Simulation summary

[DFT-LDA] cubic InCuAgY (F-43m, no. 216) (remark: without LO-TO splitting): highest Γ-point phonon frequency = 182 1/cm
[PET-OMat-S (machine-learned potential)] orthorhombic ScGe2 (Cmcm, no. 63), +2% biaxial strain in (001), no Poisson relaxation (remark: without LO-TO splitting): highest Γ-point phonon frequency = 245 1/cm
[r2SCAN meta-GGA] monoclinic HfCu2S3 (P21/m, no. 11) (remark: without LO-TO splitting): highest Γ-point phonon frequency = 397 1/cm
[PET-OMAD-S (machine-learned potential)] cubic AlIrBe4 (F-43m, no. 216) (remark: without LO-TO splitting): highest Γ-point phonon frequency = 773 1/cm